Computed values

When the hafnium tantalum titanium silicide HfTa2TiSi2 (Pmc2_1) is calculated with r²SCAN, the Hf–neighbour distance averaged over the 15 closest atoms is 3.053 angstrom.